Computed values

| Formula | Case | Theory | Remark | Result |
|---|---|---|---|---|
| Ruddlesden-Popper phase Ba2TiO4 | (001) epitaxial film at a biaxial misfit strain of -2%, I4/mmm phase | DD-PBE0 on r2SCAN+rVV10 geometries | not checked against measurements | calculated band gap 3.61 eV |
| Si(100)-(2×1):H with one H on each dimer atom | etch step (*Si)2SiCl2 + HCl(g) → (*Si)SiCl3 + *SiH (HCl breaking the Si-Si back bond; once the site has reacted with 1 HCl), in-plane supercell area: 1.18 nm2 | r2SCAN+rVV10 | other bonds change too | zero-point correction to the activation barrier (from the adsorbed state) -0.05 eV; zero-point correction to the transition-state energy (relative to the separated reactants) -0.02 eV; zero-point correction to the reaction energy (from the separated reactants to the product) 0.02 eV |
| W-site-doped 2H-WS2 (P63/mmc) with an atomic ratio Ta/(W + Ta) of 2% (3.7×10²⁰ cm⁻³) | ordered uncharged dopants in a bulk layered crystal, r2SCAN+rVV10-optimized lattice of the undoped material, spin-orbit effects ignored | r2SCAN on r2SCAN+rVV10 geometries | not checked against measurements | Fermi level below the valence band edge 0.247 eV; Fermi level below the conduction band edge 1.370 eV |
| overall ALD reaction MoF6(g) + 3 CH3OH(g) → Mo(s) + 3 HCHO(g) + 6 HF(g) | - | ωB97M(2) with measured sublimation enthalpies | the same calculation in ωB97M-V missed its lab check | reaction enthalpy at 298 K 2.73 eV |